DFT results

At the BEEF-vdW on rescaled rev-vdW-DF2 geometries level, atomic Cl on the Si/Ti-terminated C54-TiSi2(131) surface (a < b < c setting, Cl coverage 1.4 nm⁻², lowest-energy site) (remark: the same calculation in rev-vdW-DF2 missed its lab check on pure metals) shows an energy of HCl(g) → adsorbed Cl + ½ H<sub>2</sub>(g), negative if exothermic of -1.93 eV.

According to r2SCAN+rVV10, one O2 molecule on free-standing graphene with a divacancy (remark: r2SCAN+rVV10 missed its lab check on the few such cases measured; the molecule can also react with the sheet) has an adsorption energy at the physisorption minimum (negative for binding) of -0.136 eV.

According to RPBE//r2SCAN+rVV10, the reaction Sb2(g) → Sb2* (adsorption of a growth species) on clean GaAs(001)-c(4×4)α surface (periodic surface cell, 1.28 nm²) (remark: not checked against measurements) has an energy change on adsorption ΔE of -1.06 eV.

At the HSE06-D3(BJ) on r2SCAN+rVV10 geometries level, Ne/1H-MoTe<sub>2</sub> (one Ne atom, pristine free-standing monolayer) (remark: r2SCAN+rVV10 missed its lab check on the few such cases measured) shows an adsorption energy at the physisorption minimum (negative for binding) of -0.037 eV and a potential energy at the intrapore minimum (free-gas limit taken as zero) of 5.23 eV.

At the BEEF-vdW on rescaled rev-vdW-DF2 geometries level, the surface-bound N atom on the Sc-terminated ScSi(010) slab (cell axes with c < a < b, N density 1.7 nm⁻², most stable configuration) (remark: the same calculation in rev-vdW-DF2 missed its lab check on pure metals; run without spin, though it may be magnetic) shows an adsorption energy for NH<sub>3</sub>(g) + * → N* + 3/2 H<sub>2</sub>(g) (negative if exothermic) of 0.11 eV.

At the BEEF-vdW on rescaled rev-vdW-DF2 geometries level, P adsorbed on Ru(10-10) (1.4 phosphorus atoms per square nanometre, energetically most favourable site) (remark: the same calculation in rev-vdW-DF2 missed its lab check on pure metals) shows an adsorption energy for PH<sub>3</sub>(g) + * → P* + 3/2 H<sub>2</sub>(g) (negative if exothermic) of -2.44 eV.